PBE+U run on Co₂SnWO₇ (cobalt tin tungsten oxide) in Cm (remark: doubtful) finished: me* = 0.94 m_e
PBE+SOC run on CaTiO3 in P4mm finished: me* = 0.61 m_e
AM05 run on Cs2PNO6 in Pm finished: me* = 1.23 m_e
revPBE+D3(BJ) run on ordered ZnGe₀.₅Si₀.₅N₂ in Pc, (010) in-plane biaxial strain of -3% finished: me* = 0.29 m_e
PBE run on InAlO₃ (indium aluminum oxide) in R3c, (0001) in-plane biaxial strain of +4.5% finished: me* = 0.23 m_e
TPSS run on HfSnSSe₃ in P3m1, (0001) in-plane biaxial strain of +2% finished: me* = 0.42 m_e
r²SCAN run on double perovskite Sr₂NiMoO₆ in I4/m, +3% uniaxial deformation along [100], cell otherwise fixed finished: me* = 1.20 m_e
GFN1-xTB (tight binding) run on ordered Hf₀.₂₅Ti₀.₇₅O₂ in C222, external pressure of 16 GPa (remark: doubtful) finished: me* = 0.94 m_e
PBE run on YSc2InN4 in Cccm finished: me* = 0.29 m_e
r²SCAN run on In₃P₂As in Pmn2₁ finished: me* = 0.05 m_e
mBJ run on MgScGaO₄ (magnesium scandium gallium oxide) in R3m, +3% (0001) biaxial strain, out-of-plane dimension fixed finished: me* = 0.55 m_e
PBE run on GeSc2SeTe3 in Imm2, +4.5% biaxial strain in the (100) plane finished: me* = 0.51 m_e
rev-vdW-DF2 run on ordered Ge₀.₂Si₀.₈C in R3m finished: me* = 0.32 m_e
PW91 run on Ga₂AlSb₃ (gallium aluminum antimonide) in P6₃mc (remark: doubtful: the gap is so narrow that the bands may be inverted) finished: me* = 0.02 m_e
PBEsol run on ordered Ga₁.₅Al₀.₅O₃ in Cm, (010) in-plane biaxial strain of -1% finished: me* = 0.28 m_e
PBE run on YInAlN₃ (yttrium indium aluminum nitride) in Imm2 finished: me* = 0.15 m_e